PET-OMat-S (machine-learned potential) gives orthorhombic ordered Sc₀.₄In₀.₆N [Imm2, no. 44] an isotropic shear modulus μ (Hill approximation) of 49.12 GPa, a Hill-averaged Young's modulus of 130.4 GPa, a VRH Poisson's ratio of 0.327, a longitudinal acoustic velocity (polycrystalline average) of 5.949 km s⁻¹, a polycrystalline shear wave velocity of 3.015 km s⁻¹ and a ΘD (elastic) of 403.6 K.
DFT (LDA) gives trigonal Mg₃Cd₃Se₅Te [P3m1, no. 156] (uniaxial strain ε = -1.6% along [0001]) (remark: doubtful: the cell isn't fully relaxed) a uniaxial stress (tension positive) of -0.796 GPa.
SevenNet-l3i5 (machine-learned potential) gives monoclinic Cu₂HgSiSeS₂Te [Cm, no. 8] a lowest zone-center optical phonon frequency (negative if imaginary) of 24.95 cm⁻¹.
PBEsol+DMFT predicts that tetragonal LaRh₂PtB (lanthanum rhodium platinum boride) [P4/mmm, no. 123] has a largest long-lived d-shell local moment in the paramagnetic state of 0.000 μ_B, a max. d-shell μ_inst of 1.202 μ_B and a quasiparticle mass renormalization of 1.070.
optB88-vdW gives monoclinic HfTiSe₂Te₂ [P2/m, no. 10] (uniaxial strain ε = +1% along [010]) a volume of 27.5 A^3/atom.
PET-MAD-S 1.6 (machine-learned potential) predicts that tetragonal ordered Mg₀.₂Zn₀.₈O [I4̄m2, no. 119] has a bulk elastic modulus of 141 GPa.
WC gives orthorhombic Hf₂Ti₂N₄SO [Amm2, no. 38] (remark: doubtful: it includes the strain energy of another functional's geometry) a formation enthalpy of -1.71 eV per atom.
DFT (r2SCAN) predicts that trigonal Zn₂InSb₂ (zinc indium antimonide) [P3̄m1, no. 164] has a unit-cell edge length a of 4.362 Å, a lattice parameter c of 7.598 Å, a crystallographic density Dx of 6.486 g/cm3 and a nearest-neighbor distance averaged over all atoms of 2.812 Å.
DFT (PBEsol) gives trigonal intermetallic Pt₂ZnGa₂ [P3̄m1, no. 164] a bulk elastic modulus of 157 GPa.
hybrid DFT (HSE06) predicts that Ba2Al6BiSb [Amm2] has a formation enthalpy of -0.28 eV per atom.
hybrid DFT (HSE06) gives SnSe2 [I-42d] (-1.5% uniaxial strain along [110]) a lowest zone-center optical phonon frequency (negative if imaginary) of 41.43 cm⁻¹.
PBE0-1/3+SOC predicts that tetragonal HfTi₂Pt₄Sb₄ (hafnium titanium platinum antimonide) [I4̄2m, no. 121] has a volume of 21.4 A^3/atom.
RPA@r2SCAN predicts that Ru2PtNi [P4mm] has a formation enthalpy of 0.02 eV per atom.
HSE06+D3(BJ) predicts that rhombohedral Sr₃Bi₂S₄Te₂ [R3̄m, no. 166] has a calculated smallest direct gap of 1.350 eV, a hole effective mass mh* harmonically averaged over directions of 0.626 m₀, an isotropic shear modulus μ (Hill approximation) of 30.63 GPa, a Hill-averaged Young's modulus of 75.92 GPa, an elastic modulus C11 of 96.25 GPa and an elastic modulus C12 of 25.34 GPa.
DFT (r2SCAN) gives CoNi3Si8 [Pm-3m] (-0.75% uniaxial strain along [110]) a volume of 12.7 A^3/atom.
DFT (PBEsol) gives orthorhombic SrCu₂Si₂ (strontium copper silicide) [Fmmm, no. 69] a ΘD (elastic) of 437.5 K.